First-principles data

With DFT-r2SCAN, we obtain for the yttrium indium nitride Y3InN4 (Pm-3m, no. 221) (fixed Sc3InN4 cell) a bulk modulus of 360 GPa.